Simulation summary

LC-ωPBE gives hemusite (Cu₆SnMoS₈) a calculated band-gap energy of 6.47 eV.
BEEF-vdW gives barium strontium zirconium oxide (BaSrZr₂O₆) in R3m a calculated band-gap energy of 3.34 eV.
AM05 predicts that Hf₃NbC₃N in Amm2 has a calculated band-gap energy of 0.00 eV.
HSE12s predicts that Sn2GeSiP4 in I-4 has a calculated band-gap energy of 0.00 eV.
HSE06 predicts that Pb3FeNb2O9 in P-3m1 (on the lattice of Ba3FeNb2O9) (remark: doubtful) has a calculated band-gap energy of 1.14 eV.
PBEsol predicts that tantalum tungsten boride (Ta₃WB₃) in R3m (+2.25% uniaxial strain along [0001], other dimensions held) has a calculated band-gap energy of 0.00 eV.
N12-SX gives L10 FeNi in P4/mmm a calculated band-gap energy of 0.00 eV.
r²SCAN-L predicts that the Sr-Zn-Al compound Sr₂Zn₃Al₅ in P4̄m2 (+1.5% biaxial strain in the (110) plane) has a calculated band-gap energy of 0.00 eV.
WC gives Sr₂As₂O₂Se₃ in C2/m (on the lattice of Sr2Sb2O2Se3) a calculated band-gap energy of 0.68 eV.
HSE06 gives sodium nickel oxide (Na₂NiO₃) in C2/m (on the lattice of Na2PdO3) a calculated band-gap energy of 2.15 eV.
HSE06 predicts that tantalum niobium carbide (Ta₃Nb₂C₅) in Immm (+1.5% biaxial strain in the (010) plane) has a calculated band-gap energy of 0.00 eV.
HSE06 gives the Hf-Co-Ga compound Hf₆CoGa₂ in P6̄2m (at 8 GPa) a calculated band-gap energy of 0.00 eV.
r²SCAN+rVV10 gives Ta₄WSSe₉ in R3m a calculated band-gap energy of 0.00 eV.
optB88-vdW gives titanium platinum sulfide (TiPtS₄) in P3̄m1 (remark: doubtful: the gap is so narrow that the bands may be crossed or inverted) a calculated band-gap energy of 0.12 eV.
Experimentally, V0.3333TiS2 (alloy) has a band gap of 0 eV (a metal, no gap). HSE06 gives titanium vanadium sulfide (Ti₃VS₆) in R3̄ a calculated band-gap energy of 0.00 eV.
HSE06 predicts that Sr12Ag2MgIn in Cmmm has a calculated band-gap energy of 0.00 eV.